{"compound": "trigonal CaMgO8S2", "space_group": "P-3m1", "method": "rSCAN", "remark": "doubtful: it includes the strain energy of another functional's geometry", "formation energy per atom [eV atom⁻¹]": -2.22}
{"compound": "PdAuSn8", "space_group": "P2/c", "method": "PET-OMAD-S (machine-learned potential)", "formation energy per atom [eV atom⁻¹]": -0.20}
{"compound": "H4CuBO4Cl", "space_group": "P4/n", "system": "Ge substituting for B, 1 in 4", "method": "WC", "total spin magnetic moment of the cell [Bohr magnetons]": 3, "maximum atom-resolved spin moment [Bohr magnetons]": 0.544}
{"compound": "tetragonal AlRh2Sc3", "space_group": "P4/mmm", "system": "(110) facet, 9.1 Å thick", "method": "r²SCAN", "WF [eV]": 3.96}
{"compound": "tetragonal MgTi2Zr3", "space_group": "P4/mmm", "system": "(110) facet, 8.5 Å thick", "method": "rMS-RPBEl", "remark": "doubtful: it includes the strain energy of another functional's geometry", "surface energy [J/m2]": 1.53}
{"compound": "tetragonal PSnSr4", "space_group": "P4/mmm", "system": "(101) facet, 4.4 Å thick", "method": "GGA-PBEsol", "density of electronic states g(E) within roughly 0.2 eV on either side of the Fermi level [states/eV per atom]": 0.752}
{"compound": "Cu2SnS3", "space_group": "Cmc21", "system": "(110) surface, 11.4 Å film", "method": "HSEsol", "calculated energy gap [eV]": 1.18}
{"compound": "orthorhombic AlBa6Cu3Ga20", "space_group": "C222", "method": "GGA-PBEsol", "remark": "doubtful", "density of electronic states g(E) within roughly 0.4 eV on either side of the Fermi level [states/eV per atom]": 0.351}